Computed values

| Formula | Space group | Case | Method | Result | observed |
|---|---|---|---|---|---|
| NiAs-type barium monoxide | - | (10-10) biaxial strain, ε_∥ = -3%, ε_⊥ = 0 | DD-PBE0 | computed min. direct gap 4.172 eV | unstrained BaO (NaCl type, Fm-3m): smallest direct gap 3.98 eV (single crystal, 2 K, direct gap at X point) |
| cubic BTO | - | - | DD-RSH-CAM | computed min. direct gap 4.245 eV | band gap 3.41 eV (thermal gap from high-temperature equilibrium conductivity (above 600 C), conductivity minimum vs PO2) |
| InGa3AsPSb2 | I212121, orthorhombic | - | DFT-HSE06 | computed min. direct gap 0.658 eV | - |
| CN | Pnnm, orthorhombic | - | DFT-HSE06 | computed min. direct gap 6.067 eV | - |
| PbHg3Se3Te | Pmm2, orthorhombic | - | DFT-r2SCAN | computed min. direct gap 1.082 eV | - |
| Sc6SeTe8 | P3m1 | +2% biaxial strain in the (0001) plane, other dimensions held | SCAN+rVV10 | computed min. direct gap 1.347 eV | - |
| chalcopyrite cadmium silicon arsenide | I-42d, tetragonal | +1% uniaxial deformation along [001] | DFT-HSE06 | computed min. direct gap 1.479 eV; directionally averaged hole effective mass (harmonic mean) 0.184 mₑ; ΔE vs. the undeformed cell 0.360 meV/atom; uniaxial stress (+ tensile, − compressive) 0.545 GPa | unstrained CdSiAs2 (I-42d): band gap 1.6 eV |
| Hf3ZrO8 | P-42m, tetragonal | - | DFT-HSE06 | computed min. direct gap 6.200 eV | - |
| LiSeAsS | Cm, monoclinic | +1% (100) biaxial strain | DFT-HSE06 | computed min. direct gap 1.002 eV; optical transition energy (median) 1.726 eV | - |
| MgCdZn4S2Se4 | P1 | - | r2SCANh | computed min. direct gap 2.634 eV | - |
| Rb2GeBr2I2 | I4/mmm, tetragonal | - | vdW-DF3-opt2 | computed min. direct gap 1.341 eV | - |
| Mg4CdHgSe6 | P1, triclinic | - | B3LYP | computed min. direct gap 2.680 eV | - |